Simulation summary

CaTi2O4 (No. 63) was studied in DFT-HSE06, where its free path beyond which half of the heat is carried at 300 K by the Boltzmann equation in HSE06 equals 36.1 nm, its share of the heat-carrying phonons' scattering that is by four-phonon collisions at 300 K by the Boltzmann equation in HSE06 equals 7.3 % and its rise in the lattice thermal conductivity in HSE06 at 300 K with one isotope of each element equals 1.1 %.